{"compound": "bare Cu(111) versus amorphous Al2O3 with 7.2 OH per nm²", "system": "initial uptake of bis(cyclopentadienyl)cobalt with no inhibitor, precursor at 10 Pa", "method": "transition-state theory on r²SCAN+rVV10 (no better than guessing on published processes)", "remark": "this method missed its lab check on sticking probabilities; first steps on ideal surfaces, not a film's selectivity; one patch of a glass that a learned potential made; the slab has a lower form; this approach missed its lab check on selectivity; uptake on Cu(111) may be too high", "log10 of the relative uptake rate on Cu(111) versus Al2O3 at 150 °C": 7.3, "log10 of the relative uptake rate on Cu(111) versus Al2O3 at 250 °C": 5.3, "log10 of the relative uptake rate on Cu(111) versus Al2O3 at 350 °C": 4.2}